formula & symmetry & system & theory & remark & result \\
\hline
CuIn4 & Pm-3m & - & PBEsol & - & softest optical mode frequency at q = 0 (negative if unstable) -33.35 1/cm \\
LiGaSe2 & P-4m2 & - & r²SCAN & doubtful & orientationally averaged effective hole mass (harmonic average) 0.523 m₀ \\
MgZn5S4Se2 & P3m1 & -1% biaxial strain in the (0001) plane & optPBE-vdW & - & mean atomic volume 21.7 Å³/atom \\
AuSnSb & P3m1 & at 1.5 GPa & PET-MAD-S 1.6 (machine-learned potential) & doubtful: it relaxed to a cell whose proportions differ from the given one's by over 8%; without LO-TO splitting & maximum zone-center phonon frequency (no LO-TO splitting) 143 1/cm \\